Computed values

tetragonal Ga4 Ir3 Pt1 (P4/mmm), (110) face, 6.2 Å thick layer / DFT-HSE06 / E_vac − EF 4.84 eV
monoclinic Ge3 Mg8 O16 Si1 (Pm) / SevenNet-0 (machine-learned potential) / mean atomic volume 11.2 Å³ per atom